Simulation summary

[r2SCAN+rVV10] As₂Se₃ (C2/m), B substituting for Se, on the 4i site with 3 As neighbours at a mean 2.64 Å: distance between B and its nearest neighbor As in the +3 charge state = 2.02 Å, distance of the B atom from the lattice site, charge +3 = 2.39 Å, distance between B and its nearest neighbor Se in the +1 charge state = 2.04 Å, distance of the B atom from the lattice site, charge +1 = 2.03 Å, distance between B and its nearest neighbor As in the -3 charge state = 2.10 Å, distance of the B atom from the lattice site, charge -3 = 0.32 Å